Simulation summary

At the HSE06+D3(BJ) level, an O dangling bond (backed by one Si) near the interface of amorphous SiO2 on monolayer MoS2 (0.5 Å into the amorphous SiO2 from interface 1) (remark: one site in one model; a metastable level; includes a wider rearrangement of the stack; not converged with the cell's size; this method missed its lab check; includes rebonding) shows a 1D configuration coordinate offset ΔQ, charge states 0/-1 of 3.8 amu^½ Å.
At the PW6B95-D3(BJ)//ωB97X-D3(BJ) level, the gas-phase adduct of BBr3 with HN(CH3)2 preceding protonolysis to BBr2N(CH3)2 and HBr (singlet state) (remark: not checked against measurements) shows a H_rel (298 K, separated reactants as zero) of -135.1 kJ/mol.
According to r2SCAN+rVV10, the reaction Ni* + Htfac(g) → Ni(tfac)* + 0.5 H2(g) (tfac = trifluoroacetylacetonate) at the added Ni atom (originally bonded to 3 Ni) on adatom on Ni(111) (1.30 nm² slab cell) (remark: not checked against measurements) has a reaction energy of ligand uptake of -2.11 eV.
According to LAK on r2SCAN geometries, a Ga atom (with a share of the trapped electrons; neighbours O at 1.83, 1.89 and 1.96 Å; nearest metal Zn at 2.55 Å; 1.4 Å from the defect) at an O vacancy (charge 0; the missing O was bonded to 1 Ga and 3 Zn; nearest metals Ga at 1.4 Å, Zn at 1.6 Å, Zn at 2.2 Å, Zn at 2.3 Å and Zn at 3.2 Å) in Ga-Zn-O in the amorphous phase (Ga:Zn at. ratio 1:2) (remark: such values missed their lab check; a learned potential made the glass) has a ⁷¹Ga quadrupole coupling C_Q (eQV_zz/h) of 23.4 MHz and an asymmetry ηQ of the quadrupole coupling tensor of 0.80.
At the LAK on r2SCAN geometries level, GaSb (F-43m) with Se on 6.25% of the Sb sites (1.1×10²¹ cm⁻³) (periodic array of neutral dopants, at the undoped r2SCAN+rVV10 lattice, no spin-orbit coupling) (remark: not checked against measurements; the mass is rough, as the band is strongly mixed) shows a band velocity at the Fermi surface normalized to the undoped band's (corrected for the dopant array's band folding) of 0.92.
At the ωB97M-V/SMD//B3LYP-D4 level, the Si(NH2)2(OH)-NHSiH3 Si3N4 model cluster at the second transition state of its Si-N bond hydrolysis in pure water (1 further explicit water, in pure water, associative path; at this point: H transfer) shows a Wiberg bond index of the Si–N bond to the leaving group of 0.49, a q_IAO(central Si) of 1.77 e and a leaving-nitrogen IAO charge of -1.01 e.
According to rev-vdW-DF2, the reaction H2* → 2 H* on Si-terminated NiSi2(111) precovered with 13.0 Ni per nm² (1.15 nm² cell) (remark: this method missed its lab check on clean surfaces' barriers; it binds differently on the clean surface) has a TS energy shift, covered minus clean surface, gas-referenced of -0.77 eV.
According to r2SCAN+rVV10, one Ar atom in amorphous CaMgSi2O6 (at one cell's lowest site, centred 2.42 Å from the nearest atom of the undisturbed glass, closest contact Ar to O 2.70 Å, at rest) (remark: a learned potential made the glass) has a highest harmonic frequency of the guest (host atoms fixed) of 190 1/cm, a rigid-host harmonic frequency ω of guest mode 2 (in descending order of frequency) of 170 1/cm and a harmonic wavenumber ν̃ of the 3rd highest guest mode in a rigid glass matrix of 110 1/cm.
At the r2SCAN+rVV10 level, a Hf atom (bonded to 4 N, and to 2 F of the surface) of intact adsorbed Hf(NMe2)4 on partially F-terminated AlN(0001) (three F to every four top Al atoms) (θ = 1.00 nm⁻²) (remark: the slab has an unscreened polarization field; partly dissociated, with a bond stretched by over 18%; a bond of the surface opens) shows a shortest Hf–N bond of 2.03 Å, a d_max(Hf–N) of 2.41 Å, a min. Hf-F bond length (to surface) of 2.15 Å, a longest Hf–F(surf) bond length of 2.16 Å and a height h above the top non-H atom of the adsorbate-free slab of 1.2 Å.
At the harmonic transition-state theory on optB88-vdW//rev-vdW-DF2 level, IrO(CH2CHCHCH2)* → IrO* + CH2CHCHCH2* on Ir(100) (remark: the same calculation in rev-vdW-DF2 missed its lab check on barriers; the surface itself rearranges; only an estimate, as no saddle converged) shows a log₁₀ of the forward rate constant kf (s⁻¹) at 200 °C of 1.6, a log₁₀ of the forward rate constant kf (s⁻¹) at 300 °C of 3.5, a log₁₀ of the forward rate constant kf (s⁻¹) at 400 °C of 4.7 and a log10 of the reverse reaction rate per site in s⁻¹ at unit coverages and 300 °C of -6.3.
At the r2SCAN ΔSCF on r2SCAN+rVV10 geometries level, a C atom (bonded to 2 O and C) of intact adsorbed tBuCOOH on hydroxylated m-ZrO2(-111) slab with 4.5 bridge-bonded OH per nm² of surface (θ = 0.75 nm⁻²) (remark: its lab check passed, but had no case like this; at best metastable, as a reacted form is lower; less sure, as electrons probably drifted into a level that the hole pulls down) shows a binding energy Eb of the carbon 1s level with respect to the vacuum level of the surface without adsorbates (calibrated to one measured line) of 293.75 eV.
At the rev-vdW-DF2//r2SCAN+rVV10 level, the ligand transfer F* + BCl3 → Cl* + BFCl2, which hands Cl to a top Sc atom (originally bonded to 5 F; already with 2 Cl in place of as many F) on ScF3(100) (5-fold-coordinated site) (1.62 nm² slab cell) (remark: r2SCAN+rVV10 missed its lab check on barriers; a higher saddle may lie on the way; other bonds change too; the saddle covers only a later part of the step; the saddle covers only part of the step) shows a barrier for the reverse step, starting from the adsorbed products of 0.81 eV.